First-principles data

When K2Ba2AsP [P-4m2] is calculated with PBEsol+SOC (remark: doubtful), the directional harmonic mean hole mass ⟨1/m_h*⟩⁻¹ is 1.278 m₀.
We ran r²SCAN on Zn4AsPN6 [Cm] and found that its directional harmonic mean hole mass ⟨1/m_h*⟩⁻¹ is 0.867 m₀, its highest phonon frequency at q = 0 for the cell used in the calculation is 949.0 1/cm and its ΔE_mix vs. Cmc21 Zn2PN3 and Cmc21 Zn2AsN3 is 3.819 meV per atom.
When tetragonal AsGaO2S [P4mm] is calculated with r2SCAN+rVV10, the directional harmonic mean hole mass ⟨1/m_h*⟩⁻¹ is 0.560 m₀.
We ran WC on TlAuI2 [C2/m] and found that its directional harmonic mean hole mass ⟨1/m_h*⟩⁻¹ is 0.616 m₀.
We ran r2SCAN-L on Ba2TiPtO6 [Fm-3m] (remark: doubtful) and found that its directional harmonic mean hole mass ⟨1/m_h*⟩⁻¹ is 2.129 m₀.
We ran HSE12 on tetragonal Sc2CuLiTe4 [I-42m] (remark: doubtful) and found that its directional harmonic mean hole mass ⟨1/m_h*⟩⁻¹ is 1.335 m₀.
We ran LDA on tetragonal ZnAgCuGeS4 [I-4] (remark: doubtful: the gap is so narrow that the bands may be inverted) and found that its directional harmonic mean hole mass ⟨1/m_h*⟩⁻¹ is 0.183 m₀.
When rhombohedral Lu2MgGeO6 [R-3] is calculated with HLE16 (remark: doubtful), the directional harmonic mean hole mass ⟨1/m_h*⟩⁻¹ is 2.327 m₀.
We ran r2SCAN+rVV10 on Sn2Ge2SeS2Te [Pm] and found that its directional harmonic mean hole mass ⟨1/m_h*⟩⁻¹ is 0.642 m₀, its highest phonon frequency at q = 0 for the cell used in the calculation is 294.2 1/cm and its ΔE_mix vs. Pm Sn2Ge2Se3Te and Pm Sn2Ge2S3Te is 0.555 meV per atom.
We ran r²SCAN on triclinic InNa3I3Cl3 [P1] (remark: doubtful) and found that its directional harmonic mean hole mass ⟨1/m_h*⟩⁻¹ is 1.192 m₀.
When orthorhombic HgPb7Te8 [Pmmm] is calculated with r²SCAN (remark: doubtful: the gap is so narrow that the bands may be inverted), the directional harmonic mean hole mass ⟨1/m_h*⟩⁻¹ is 0.113 m₀.
When trigonal Sn2HfS3Se3 [P3m1] is calculated with r2SCAN+D3(BJ), the directional harmonic mean hole mass ⟨1/m_h*⟩⁻¹ is 0.347 m₀.
We ran vdW-DF3-opt2 on tetragonal CaCs2I2Cl2 [I4/mmm] and found that its directional harmonic mean hole mass ⟨1/m_h*⟩⁻¹ is 1.160 m₀, its shear modulus (VRH average) is 5.59 GPa, its Hill-averaged Young's modulus is 14.93 GPa, its elastic stiffness coefficient c11 is 31.92 GPa, its elastic stiffness coefficient c12 is 1.02 GPa and its elastic stiffness coefficient c13 is 9.01 GPa.
When Sc3AlGeO8 [Cm] is calculated with GGA-PBEsol, the directional harmonic mean hole mass ⟨1/m_h*⟩⁻¹ is 1.954 m₀, the shear modulus (VRH average) is 55.84 GPa, the Hill-averaged Young's modulus is 147.7 GPa, the highest phonon frequency at q = 0 for the cell used in the calculation is 729.3 1/cm, the Poisson's ratio (Hill) is 0.322 and the v_L (polycrystal) is 7.190 km s⁻¹.
We ran GGA-PBEsol on tetragonal VNaK2O8 [I-42m] and found that its directional harmonic mean hole mass ⟨1/m_h*⟩⁻¹ is 3.318 m₀, its shear modulus (VRH average) is 7.71 GPa, its Hill-averaged Young's modulus is 21.63 GPa, its elastic stiffness coefficient c11 is 87.94 GPa, its elastic stiffness coefficient c12 is 14.51 GPa and its elastic stiffness coefficient c13 is 23.27 GPa.
When triclinic ZrSnI5Cl [P1] is calculated with r²SCAN, the directional harmonic mean hole mass ⟨1/m_h*⟩⁻¹ is 0.944 m₀, the shear modulus (VRH average) is 7.62 GPa, the Hill-averaged Young's modulus is 19.00 GPa, the highest phonon frequency at q = 0 for the cell used in the calculation is 332.8 1/cm, the ΔE_mix vs. R-3 SnZrCl6 and R-3 SnZrI6 is 1.025 meV per atom and the Poisson's ratio (Hill) is 0.247.
When Na2Mg2PAs [P4mm] is calculated with HSE (remark: doubtful), the directional harmonic mean hole mass ⟨1/m_h*⟩⁻¹ is 0.384 m₀.
We ran mBEEF on monoclinic InRbCs2I4 [P2/m] (remark: doubtful) and found that its directional harmonic mean hole mass ⟨1/m_h*⟩⁻¹ is 1.812 m₀.
When tetragonal MgSr4Te5 [I4/mmm] is calculated with r2SCAN+rVV10, the directional harmonic mean hole mass ⟨1/m_h*⟩⁻¹ is 0.424 m₀.
We ran mBJ on monoclinic PbLiCl3 [Pm] and found that its directional harmonic mean hole mass ⟨1/m_h*⟩⁻¹ is 3.617 m₀.
We ran GGA-PBEsol on rhombohedral ScNaSeTe [R3m] (remark: doubtful: two programs disagree under PBEsol) and found that its directional harmonic mean hole mass ⟨1/m_h*⟩⁻¹ is 0.296 m₀.
We ran r2SCAN+rVV10 on InAlS2 [Cm] and found that its directional harmonic mean hole mass ⟨1/m_h*⟩⁻¹ is 0.322 m₀, its shear modulus (VRH average) is 18.34 GPa, its Hill-averaged Young's modulus is 45.15 GPa, its Poisson's ratio (Hill) is 0.231 and its v_L (polycrystal) is 3.825 km s⁻¹.
When monoclinic Sn2CdPb3S6 [C2/m] is calculated with GGA-PBEsol (remark: doubtful: the gap is so narrow that the bands may be inverted), the directional harmonic mean hole mass ⟨1/m_h*⟩⁻¹ is 0.175 m₀.
We ran GGA-PBEsol on tetragonal PdCa2H4 [I4/mmm] and found that its directional harmonic mean hole mass ⟨1/m_h*⟩⁻¹ is 0.878 m₀, its shear modulus (VRH average) is 32.07 GPa, its Hill-averaged Young's modulus is 79.83 GPa, its elastic stiffness coefficient c11 is 105.4 GPa and its elastic stiffness coefficient c12 is 20.86 GPa.
When rhombohedral Zn2Li2PSb [R3m] is calculated with r²SCAN, the directional harmonic mean hole mass ⟨1/m_h*⟩⁻¹ is 0.167 m₀, the shear modulus (VRH average) is 38.09 GPa, the Hill-averaged Young's modulus is 93.19 GPa, the elastic stiffness coefficient c11 is 103.4 GPa and the elastic stiffness coefficient c12 is 35.05 GPa.
When CaInAlCl6 [P312] is calculated with optPBE-vdW (remark: doubtful), the directional harmonic mean hole mass ⟨1/m_h*⟩⁻¹ is 0.888 m₀.
When orthorhombic SnSi3O8 [Pmmm] is calculated with GGA-PBEsol, the directional harmonic mean hole mass ⟨1/m_h*⟩⁻¹ is 1.357 m₀, the shear modulus (VRH average) is 154.4 GPa, the Hill-averaged Young's modulus is 386.6 GPa, the Poisson's ratio (Hill) is 0.252 and the v_L (polycrystal) is 9.554 km s⁻¹.
When orthorhombic In4SOTe4 [Imm2] is calculated with r²SCAN (remark: doubtful), the directional harmonic mean hole mass ⟨1/m_h*⟩⁻¹ is 0.280 m₀.
We ran r2SCAN+SOC on Hf2N2S [I4/mmm] and found that its directional harmonic mean hole mass ⟨1/m_h*⟩⁻¹ is 0.702 m₀.
When monoclinic BiIn4Sb3S12 [Pm] is calculated with GGA-PBEsol, the directional harmonic mean hole mass ⟨1/m_h*⟩⁻¹ is 0.692 m₀, the shear modulus (VRH average) is 17.49 GPa, the Hill-averaged Young's modulus is 45.24 GPa, the highest phonon frequency at q = 0 for the cell used in the calculation is 311.4 1/cm, the ΔE_mix vs. Pnma InSbS3 and Pnma InBiS3 is 1.050 meV per atom and the Poisson's ratio (Hill) is 0.293.
When PbZn4Se5 [Imm2] is calculated with PBEsol+D3(BJ) (remark: doubtful), the directional harmonic mean hole mass ⟨1/m_h*⟩⁻¹ is 0.682 m₀.
When monoclinic SnTi2Ca2SiO10 [C2] is calculated with GGA-PBEsol (remark: doubtful), the directional harmonic mean hole mass ⟨1/m_h*⟩⁻¹ is 1.798 m₀.